DFT results

Task: estimate the DFT-r2SCAN result for an O atom (bonded to 1 In, 1 Ga and 1 Zn; 3.94 Å from the defect) at an O vacancy (charge 0; the missing O was bonded to 1 In and 2 Ga; nearest metals Ga at 1.7 Å, Ga at 1.8 Å, In at 2.6 Å, In at 3.2 Å and Zn at 3.5 Å) in amorphous In-Ga-Zn oxide (In:Ga:Zn = 2:3:1) (remark: not checked against measurements; a learned potential made the glass; with the core hole its sign may differ).
Answer: O 1s binding energy shift in the initial-state approximation, relative to the O mean in the pristine film 0.20 eV and initial-state O 1s core-level binding energy shift relative to the same atom in the defect-free structure 0.03 eV

Q: What does DFT-r2SCAN give for an O atom (bonded to 1 In, 1 Ga and 2 Zn; to 1 Ga and 2 Zn without the defect; 2.94 Å from the defect) at interstitial H (charge -1; as H on metal; nearest metals Zn at 1.6 Å, In at 2.0 Å, Zn at 2.4 Å, Zn at 2.6 Å and Zn at 3.2 Å) in amorphous InGaZnO_x (In/Ga/Zn molar ratio 5/1/6) (remark: not checked against measurements; a learned potential made the glass; usually not the lowest form at this charge; includes a lasting rearrangement of the glass; without the cell's charged background, about 0.2 eV higher per unit of positive charge; with the core hole its sign may differ)?
A: The O 1s binding energy shift in the initial-state approximation, relative to the O mean in the pristine film is -0.03 eV and the initial-state O 1s core-level binding energy shift relative to the same atom in the defect-free structure is 0.61 eV.

Task: estimate the DFT-r2SCAN result for an O atom (neighbours Ga at 1.87 Å (which has 4 O), Ga at 1.89 Å (4 O), Ga at 1.93 Å (4 O); 1.67 Å from the defect) at an O vacancy (charge +2; the missing O was bonded to 1 In and 2 Ga; nearest metals Ga at 2.0 Å, Ga at 2.1 Å, In at 2.2 Å, Ga at 3.3 Å and Ga at 3.5 Å) in a-In-Ga-O (cation ratio In:Ga = 1:2) (remark: not checked against measurements; a learned potential made the glass; without the cell's charged background, about 0.2 eV higher per unit of positive charge; with the core hole its sign may differ).
Answer: O 1s binding energy shift in the initial-state approximation, relative to the O mean in the pristine film 1.06 eV and initial-state O 1s core-level binding energy shift relative to the same atom in the defect-free structure 1.33 eV

Q: What does DFT-r2SCAN give for an O atom (bonded to 2 Ga and 1 Zn; to 2 Ga and 2 Zn without the defect; 2.76 Å from the defect) at an O vacancy holding two H (charge +2; as one H on metal and a hydroxyl; the missing O was bonded to 2 Ga and 1 Zn; nearest metals Ga at 1.5 Å, Zn at 2.4 Å, Ga at 2.5 Å, Zn at 3.1 Å and Zn at 3.3 Å) in a-Ga-Zn-O (cation ratio Ga:Zn = 1:1) (remark: not checked against measurements; a learned potential made the glass; without the cell's charged background, about 0.2 eV higher per unit of positive charge; with the core hole its sign may differ)?
A: The O 1s binding energy shift in the initial-state approximation, relative to the O mean in the pristine film is 0.23 eV and the initial-state O 1s core-level binding energy shift relative to the same atom in the defect-free structure is -0.25 eV.

Task: estimate the DFT-r2SCAN result for an O atom (bonded to 3 In and 1 Zn; 3.62 Å from the defect) at an O vacancy (charge +2; the missing O was bonded to 4 In; nearest metals In at 2.0 Å, In at 2.2 Å, In at 2.3 Å, In at 2.3 Å and Ga at 3.4 Å) in amorphous InGaZnO_x (In/Ga/Zn molar ratio 10/1/1) (remark: not checked against measurements; a learned potential made the glass; without the cell's charged background, about 0.2 eV higher per unit of positive charge; with the core hole its sign may differ).
Answer: O 1s binding energy shift in the initial-state approximation, relative to the O mean in the pristine film 0.16 eV and initial-state O 1s core-level binding energy shift relative to the same atom in the defect-free structure -0.52 eV

Q: What does DFT-r2SCAN give for an O atom (bonded to 3 Ga; 3.35 Å from the defect) at interstitial H (charge -1; as a hydroxyl; nearest metals Ga at 2.6 Å, Ga at 2.7 Å, Ga at 2.8 Å, Ga at 2.9 Å and Ga at 3.0 Å) in a-In-Ga-O (cation ratio In:Ga = 1:5) (remark: not checked against measurements; a learned potential made the glass; metals trap two of the electrons, and in HSE06 such forms are almost never as stable as charge +1; includes a lasting rearrangement of the glass; without the cell's charged background, about 0.2 eV higher per unit of positive charge; with the core hole its sign may differ)?
A: The O 1s binding energy shift in the initial-state approximation, relative to the O mean in the pristine film is 0.28 eV and the initial-state O 1s core-level binding energy shift relative to the same atom in the defect-free structure is 0.31 eV.

Task: estimate the DFT-r2SCAN result for an O atom (bonded to 3 Ga; 3.52 Å from the defect) at an O vacancy holding one H (charge +1; as H on metal; the missing O was bonded to 3 Ga; nearest metals Ga at 1.7 Å, Ga at 2.1 Å, Ga at 3.0 Å, Ga at 3.0 Å and Zn at 3.1 Å) in amorphous Ga-Zn oxide (Ga:Zn = 2:1) (remark: not checked against measurements; a learned potential made the glass; without the cell's charged background, about 0.2 eV higher per unit of positive charge; with the core hole its sign may differ).
Answer: O 1s binding energy shift in the initial-state approximation, relative to the O mean in the pristine film 0.73 eV and initial-state O 1s core-level binding energy shift relative to the same atom in the defect-free structure -0.09 eV

Q: What does DFT-r2SCAN give for an O atom (bonded to 1 In, 1 Ga and 1 Zn; 3.44 Å from the defect) at an O vacancy with one H 2.0 Å away (charge -1; as H on metal; the missing O was bonded to 1 In and 2 Ga; the metals nearest to the vacant site are Ga at 1.5 Å, In at 1.6 Å, Ga at 2.3 Å, Ga at 3.3 Å and Zn at 3.6 Å) in amorphous InGaZnO_x (In/Ga/Zn molar ratio 1/4/1) (remark: not checked against measurements; a learned potential made the glass; metals trap two of the electrons, and in HSE06 such forms are almost never as stable as charge +1; without the cell's charged background, about 0.2 eV higher per unit of positive charge; with the core hole its sign may differ)?
A: The O 1s binding energy shift in the initial-state approximation, relative to the O mean in the pristine film is -0.26 eV and the initial-state O 1s core-level binding energy shift relative to the same atom in the defect-free structure is 0.05 eV.

Q: What does DFT-r2SCAN give for an O atom (bonded to 4 In; 3.32 Å from the defect) at an O vacancy holding one H (charge +1; as H on metal; the missing O was bonded to 3 In; nearest metals In at 2.0 Å, In at 2.0 Å, In at 2.2 Å, Zn at 3.3 Å and In at 3.6 Å) in a-In-Zn-O (cation ratio In:Zn = 5:1) (remark: not checked against measurements; a learned potential made the glass; without the cell's charged background, about 0.2 eV higher per unit of positive charge; with the core hole its sign may differ)?
A: The O 1s binding energy shift in the initial-state approximation, relative to the O mean in the pristine film is 0.26 eV and the initial-state O 1s core-level binding energy shift relative to the same atom in the defect-free structure is 0.06 eV.

Q: What does DFT-r2SCAN give for an O atom (bonded to 3 In and 1 Zn; 3.10 Å from the defect) at an O vacancy (charge 0; the missing O was bonded to 2 In, 1 Ga and 1 Zn; nearest metals Ga at 1.6 Å, In at 1.9 Å, Zn at 2.3 Å, In at 2.7 Å and Ga at 3.0 Å) in amorphous InGaZnO_x (In/Ga/Zn molar ratio 1/1/2) (remark: not checked against measurements; a learned potential made the glass; includes a lasting rearrangement of the glass; with the core hole its sign may differ)?
A: The O 1s binding energy shift in the initial-state approximation, relative to the O mean in the pristine film is -0.20 eV and the initial-state O 1s core-level binding energy shift relative to the same atom in the defect-free structure is 0.03 eV.

Q: What does DFT-r2SCAN give for an O atom (bonded to 3 In and 1 Ga; 2.79 Å from the defect) at an O vacancy (charge +2; the missing O was bonded to 3 In and 1 Ga; nearest metals In at 2.3 Å, Ga at 2.4 Å, In at 2.5 Å, In at 3.2 Å and Ga at 3.5 Å) in a-In-Ga-O (cation ratio In:Ga = 2:1) (remark: not checked against measurements; a learned potential made the glass; without the cell's charged background, about 0.2 eV higher per unit of positive charge; with the core hole its sign may differ)?
A: The O 1s binding energy shift in the initial-state approximation, relative to the O mean in the pristine film is 0.48 eV and the initial-state O 1s core-level binding energy shift relative to the same atom in the defect-free structure is 0.45 eV.

Task: estimate the DFT-r2SCAN result for an O atom (bonded to 1 In and 3 Zn; 2.63 Å from the defect) at an O vacancy with one H 3.3 Å away (charge -1; as H on metal; the missing O was bonded to 3 In and 1 Zn; the metals nearest to the vacant site are In at 1.8 Å, In at 1.9 Å, In at 2.0 Å, In at 3.4 Å and In at 3.5 Å) in a-In-Zn-O (cation ratio In:Zn = 2:1) (remark: not checked against measurements; a learned potential made the glass; metals trap two of the electrons, and in HSE06 such forms are almost never as stable as charge +1; without the cell's charged background, about 0.2 eV higher per unit of positive charge; with the core hole its sign may differ).
Answer: O 1s binding energy shift in the initial-state approximation, relative to the O mean in the pristine film 0.06 eV and initial-state O 1s core-level binding energy shift relative to the same atom in the defect-free structure 0.06 eV

Task: estimate the DFT-r2SCAN result for an O atom (bonded to 4 Ga; 2.64 Å from the defect) at interstitial H (charge -1; as H on metal; nearest metals Ga at 1.6 Å, Ga at 1.9 Å, Ga at 2.9 Å, Ga at 3.0 Å and Ga at 3.4 Å) in amorphous Ga2O3 (remark: not checked against measurements; a learned potential made the glass; usually not the lowest form at this charge; includes a lasting rearrangement of the glass; without the cell's charged background, about 0.2 eV higher per unit of positive charge; with the core hole its sign may differ).
Answer: O 1s binding energy shift in the initial-state approximation, relative to the O mean in the pristine film -0.37 eV and initial-state O 1s core-level binding energy shift relative to the same atom in the defect-free structure -0.01 eV

Task: estimate the DFT-r2SCAN result for an O atom (bonded to 3 In and 1 Ga; 2.62 Å from the defect) at interstitial H (charge -1; as H on metal; nearest metals Ga at 1.5 Å, In at 2.0 Å, In at 2.8 Å, Ga at 3.1 Å and In at 3.5 Å) in a-In-Ga-O (cation ratio In:Ga = 1:1) (remark: not checked against measurements; a learned potential made the glass; usually not the lowest form at this charge; without the cell's charged background, about 0.2 eV higher per unit of positive charge; with the core hole its sign may differ).
Answer: O 1s binding energy shift in the initial-state approximation, relative to the O mean in the pristine film -0.19 eV and initial-state O 1s core-level binding energy shift relative to the same atom in the defect-free structure -0.06 eV

Task: estimate the DFT-r2SCAN result for an O atom (bonded to 1 In and 3 Zn; 3.75 Å from the defect) at an O vacancy holding one H (charge +1; as H on metal; the missing O was bonded to 1 In and 3 Zn; nearest metals Zn at 2.0 Å, In at 2.2 Å, Zn at 2.3 Å, In at 3.0 Å and Zn at 3.1 Å) in a-In-Zn-O (cation ratio In:Zn = 1:1) (remark: not checked against measurements; a learned potential made the glass; includes a lasting rearrangement of the glass; without the cell's charged background, about 0.2 eV higher per unit of positive charge; with the core hole its sign may differ).
Answer: O 1s binding energy shift in the initial-state approximation, relative to the O mean in the pristine film 0.35 eV and initial-state O 1s core-level binding energy shift relative to the same atom in the defect-free structure -0.15 eV

Task: estimate the DFT-r2SCAN result for an O atom (bonded to 4 In; 2.73 Å from the defect) at an O vacancy (charge +2; the missing O was bonded to 4 In; nearest metals In at 2.2 Å, In at 2.4 Å, In at 2.5 Å, In at 2.5 Å and In at 3.0 Å) in amorphous In-Ga-Zn oxide (In:Ga:Zn = 3:2:1) (remark: not checked against measurements; a learned potential made the glass; without the cell's charged background, about 0.2 eV higher per unit of positive charge; with the core hole its sign may differ).
Answer: O 1s binding energy shift in the initial-state approximation, relative to the O mean in the pristine film 0.28 eV and initial-state O 1s core-level binding energy shift relative to the same atom in the defect-free structure 0.26 eV